First-principles data

At the MACE-MPA-0 (machine-learned potential) level, monoclinic ScAl<sub>2</sub>GaO<sub>6</sub> in Cm (remark: doubtful: the cell and its end members may not have kept one structure) shows an energy relative to the composition-weighted average of ScGa<sub>3</sub>O<sub>6</sub> and ScAl<sub>3</sub>O<sub>6</sub> in their Cm forms of 15.22 meV atom⁻¹.